Computed values

| crystal | space group | case | theory | remark | ²⁷Al isotropic hyperfine coupling constant [MHz] | ²⁷Al anisotropic hyperfine constant b (A∥ = a + 2b) [MHz] |
|---|---|---|---|---|---|---|
| wurtzite AlN | P63mc | Y on Al's site next to Y on Al's site, charge -1, spin 1/2, about Cs symmetry, nucleus: Al with 4 N at 1.87 to 1.90 Å, 5.33 Å from the atom with the most spin | DD-PBE0 on HSE06 geometries | the isotropic part lacks core polarization | 30.6 | 1.31 |